Computed values

r2SCAN+rVV10 predicts that Cr₄GeTe₈ in F4̄3m, cubic has a 3d-projected electron count per Cr site in the occupied bands of 4.9, an occupied Cr 3d band centre relative to EF of -2.12 eV, a 4s-projected electron count per Ge site in the occupied bands of 1.6, an occupied Ge 4s band centre relative to EF of -9.16 eV, a 4p-projected electron count per Ge site in the occupied bands of 2.4 and a 5s-projected electron count per Te site in the occupied bands of 1.8. r²SCAN predicts that AgAu₂Zn₈ in Immm, orthorhombic has a plasma energy ħω_p of 7.09 eV, an rms Fermi velocity ⟨v_F²⟩^(1/2) of 11.9 ×10⁵ m/s, an interconnect figure of merit ρλ of 12.1 ×10⁻¹⁶ Ω m², a minimum unscreened plasma frequency of 6.46 eV, a largest intraband plasma frequency of 7.66 eV and a ρλ product along the best axis of 11.1 ×10⁻¹⁶ Ω m². r²SCAN gives Mg2Cu3Al2 in R-3m a L* value of 75, a CIELAB a* of -5, a CIE 1976 b* coordinate of -13 and a CIE 1976 a,b chroma of 13. r²SCAN predicts that Zr₂Mo₄Ga₃C₃ in C2/c, monoclinic has a plasma energy ħω_p of 2.47 eV, an rms Fermi velocity ⟨v_F²⟩^(1/2) of 2.69 ×10⁵ m/s, an interconnect figure of merit ρλ of 23.2 ×10⁻¹⁶ Ω m², a minimum unscreened plasma frequency of 1.84 eV, a largest intraband plasma frequency of 2.82 eV and a ρλ product along the best axis of 18.2 ×10⁻¹⁶ Ω m². r2SCAN shifted to the HSE06 gap predicts that RbMgAlH₆ in Imma, orthorhombic has a refractive index n (λ → ∞) of 1.80, an electronic dielectric constant of 3.24, a n(589 nm) of 1.85, a birefringence Δn at long wavelengths of 0.015, a birefringence at 589 nm of 0.015 and an Abbe number of 25. r²SCAN predicts that ordered Sn₀.₈Ge₀.₂S in I4, tetragonal has a bulk modulus of 35.0 GPa. r²SCAN gives CaBi2O4 in Pnma a calculated SOC-corrected minimum direct gap of 2.13 eV. r²SCAN predicts that Ag₂Au₈Sn in C2/m, monoclinic has an absorption cross section per particle volume (C_abs/V) for a small sphere immersed in water, 400 to 700 nm of 26 μm²/μm³ and an absorption cross section per particle volume (C_abs/V) for a small sphere immersed in water, 700 to 1350 nm of 1.9 μm²/μm³. r²SCAN predicts that KNaPuF₆ in P3̄1c, trigonal has a formation energy per atom of -3.49 eV/atom. r2SCAN+rVV10 predicts that BaLa₂MnSe₅ in I4/mcm, tetragonal has a ∂Eg/∂p of -39.0 meV/GPa, a calculated band gap volume deformation potential of 2.06 eV, a calculated direct band gap deformation potential ∂Eg,dir/∂ln V of 1.95 eV, a logarithmic derivative of the magnetic moment with respect to volume of 0.10 and a bulk modulus of 52.9 GPa. r²SCAN predicts that Mg₃Pd₄Ga₂ in P3̄m1, trigonal has a partial DOS of Pd 4d states at EF per eV and Pd atom of 0.25, a partial DOS of Ga 4s states at EF per eV and Ga atom of 0.086 and a partial DOS of Ga 4p states at EF per eV and Ga atom of 0.60. r2SCAN+rVV10 predicts that C₁₅H₁₀ClNO₂ in P1̄, triclinic has an average Bader volume of C of 9.9 Å³, an average Bader volume of H of 6.3 Å³, an average Bader volume of O of 18.8 Å³, an average Bader volume of N of 11.5 Å³ and an average Bader volume of Cl of 30.8 Å³. r²SCAN gives KLiWO₄·H₂O in Pbca, orthorhombic an energy above hull (E_hull) of 0.0 meV/atom, a cohesion energy of 4.93 eV/atom, a ρ of 3.95 g/cm3 and a SOC-corrected formation energy of -1.999 eV/atom. r2SCAN with spin–orbit coupling predicts that K₂Cr₂TiS₆ in C2/m, monoclinic has a magnetocrystalline anisotropy K of 0.015 MJ/m³ and a magnetic anisotropy energy (MAE) of 0.011 meV per magnetic atom. r²SCAN predicts that TaNb₂Ge₆ in C222, orthorhombic has a real part of the dielectric constant at a wavelength of 633 nm of 22 and an imaginary permittivity ε″ at 633 nm of 35. r2SCAN shifted to the HSE06 gap gives CaEu2B10O19 in C2 a principal refractive index at 589 nm (28° from a) of 1.77, a real part of the refractive index for E ∥ b at 589 nm of 1.82 and a n at 589 nm along the indicatrix axis 29° from the crystallographic c axis of 2.07. r2SCAN+U predicts that Ba₂CaCuMo₂F₁₄ in C2/c, monoclinic has an atomic volume of 14.4 Å3/atom. r2SCAN+rVV10 gives Cs₂CuBr₇ in I4/mmm, tetragonal a 5p-projected electron count per Cs site in the occupied bands of 6.0, a mean energy of the filled cesium 5p states measured from the valence band edge of -6.89 eV, a 3d-projected electron count per Cu site in the occupied bands of 9.4, a mean energy of the filled copper 3d states measured from the valence band edge of -2.64 eV, a 4p-projected electron count per Br site in the occupied bands of 5.3 and a mean energy of the filled bromine 4p states measured from the valence band edge of -1.73 eV. r²SCAN predicts that FeNiRh₂Pt in P2₁/m, monoclinic has a 5d-projected electron count per Pt site in the occupied bands of 9.0 and an occupied Pt 5d band centre relative to EF of -3.65 eV. r²SCAN gives ordered Ba₀.₅Sr₀.₅CuP in P3̄m1, trigonal a G-modulus of 45.3 GPa, a Young's modulus E of 111 GPa, a Poisson coefficient of 0.23, a ρ of 5.21 g/cm3, a bulk modulus of 67.5 GPa and a Ranganathan–Ostoja-Starzewski anisotropy index of 0.18. r²SCAN gives Ni₃Rh₂ in Immm, orthorhombic a logarithmic derivative of the magnetic moment with respect to volume of 0.95 and a bulk modulus of 227 GPa. HSE predicts that Ni₂AsSe₂ in P6₃/mmc, hexagonal has a calculated band-gap energy of 0.00 eV. r2SCAN+rVV10 shifted to the HSE06 gap gives C7H3CdNO4 in P21/c an E_onset (direct absorption, α = 1/μm) of 4.54 eV, a calculated optical absorption onset relative to Eg of 0.08 eV, an E_onset (direct absorption, α = 10/μm) of 4.63 eV, an absorption coefficient at 589 nm from direct transitions of 0.00 per μm and a limiting efficiency of a 0.5-micrometre-thick solar cell based on the direct absorption spectrum of 0.0 %. r2SCAN+rVV10 predicts that K₂Hg₃Sn₂S₈ in Aea2, orthorhombic has an elastic modulus c44 of 10.9 GPa, an elastic modulus c55 of 11.4 GPa and an elastic modulus c66 of 11.7 GPa. r²SCAN predicts that V2CuZn in Pmma has a closest Cu–Zn contact distance of 2.51 Å and a shortest V–V bond length of 2.51 Å. r2SCAN+rVV10 gives C₂₃H₁₅BrO in P2₁, monoclinic a hole effective mass along b of 1.8 m_e, an effective mass of holes at an angle of 3° to [101] of 1.9 m_e and an effective mass of holes at an angle of 10° to [101̄] of 8.8 m_e. HSE gives C₂₄H₂₂CoN₈O₄S₂ in P1̄, triclinic a calculated band-gap energy of 3.03 eV. r²SCAN gives PdPtZn2 in P4/mmm an absorption cross section per particle volume (C_abs/V) for a small sphere immersed in water, 400 to 700 nm of 23 μm²/μm³ and an absorption cross section per particle volume (C_abs/V) for a small sphere immersed in water, 700 to 1350 nm of 5.5 μm²/μm³. r2SCAN+rVV10 predicts that Ba8Bi5Te in I-4 has a worst-axis resistivity scaling figure of merit ρ0 × λ of 67.9 ×10⁻¹⁶ Ω m². r²SCAN gives MgCo₂Al in P4/mmm, tetragonal a partial DOS of Co 3d states at EF per eV and Co atom of 0.64 and a partial DOS of Al 3p states at EF per eV and Al atom of 0.22. r²SCAN predicts that Sc₄RhGa₃ in P4/mmm, tetragonal has an ε2^inter(3 eV) of 13 and an ε2^inter(5 eV) of 9.5. r²SCAN gives Sc₄MgCuGa₂ in R3̄m, rhombohedral an elastic modulus c11 of 155 GPa, an elastic modulus c12 of 53.9 GPa, an elastic modulus c13 of 29.9 GPa, an elastic modulus c33 of 178 GPa, an elastic modulus c44 of 40.4 GPa and an elastic modulus c14 of -15.0 GPa.